DFT results

| crystal | space group | case | functional | result |
|---|---|---|---|---|
| Ti3NbAl4 | C2/m | - | r2SCAN meta-GGA | N(E) within ~0.2 eV of E_F 0.655 states/eV per atom |
| ZrTiCo2Cu2In2 | P-4m2 | +0.8% biaxial strain in the (110) plane | HSE06 hybrid DFT | N(E) within ~0.2 eV of E_F 0.691 states/eV per atom; strain energy per atom 0.793 meV/atom; avg. in-plane stress (+ = tension) 1.085 GPa |
| MoPd2 | No. 139 | at the lattice parameters of TaPd2 | HSE06 hybrid DFT | N(E) within ~0.2 eV of E_F 0.563 states/eV per atom; ⟨v_F⟩ 2.875 10⁵ m/s |
| Mo | Im-3m | +1% uniaxial strain along [110], other dimensions held | HSE06 hybrid DFT | N(E) within ~0.2 eV of E_F 0.445 states/eV per atom; ⟨v_F⟩ 9.618 10⁵ m/s |